First-principles data

Formula & System & Functional & Remark & Segregation energy at the most favourable site relative to the corresponding bulk RuAl site, negative if bound [eV] \\
\hline
Zn substituting for Al at the Σ3 (111)[1-10] symmetric tilt grain boundary in CsCl-type RuAl & 1.62 solute atoms per nm² & DFT (r2SCAN) & not checked against measurements & -0.70 \\